First-principles data

Ti$_{2}$CdPb (space group Pmmm, orthorhombic), +1.5% biaxial strain in the (001) plane / GGA-PBEsol / density of states within about 0.2 eV of the Fermi level 0.840 states/eV per atom / mean Fermi velocity 3.128 10⁵ m/s / energy relative to the unstrained cell 4.755 meV/atom / mean in-plane stress, positive in tension 2.753 GPa
Li$_{5}$ScN$_{2}$Te (space group P4/mmm, tetragonal) / DFT-LDA / shear modulus (Hill average) 35.56 GPa / Young's modulus (Hill average) 88.22 GPa / elastic constant C11 105.8 GPa / elastic constant C12 34.07 GPa / elastic constant C13 18.62 GPa / elastic constant C33 159.5 GPa
ordered ScIn$_{0.5}$Al$_{0.5}$O$_{3}$ (space group P$\bar{6}$m2, hexagonal) / SevenNet-0 (machine-learned potential) / formation energy -2.85 eV per atom
CuSn4 (space group Ccce) / GGA-PBEsol / volume 23.3 Å³ per atom
ilmenite-type lithium metaniobate, +1.2% biaxial strain in the (10-10) plane / GGA-PBEsol (remark: doubtful) / hole mass (harmonic mean over directions) 1.814 m_e
BaPbN$_{2}$C$_{2}$S$_{2}$Cl$_{2}$ (space group Pm, monoclinic), -1.6% uniaxial strain along [010] / GGA-PBEsol / calculated smallest direct gap 2.928 eV
CoAgAl2 (space group P4/mmm) / GGA-PBEsol / bulk modulus 138 GPa
TiW (space group Cmmm, orthorhombic), +3.6% uniaxial strain along [001], other dimensions held / EAM (force field) (remark: without LO-TO splitting) / highest zone-center phonon frequency 248 cm⁻¹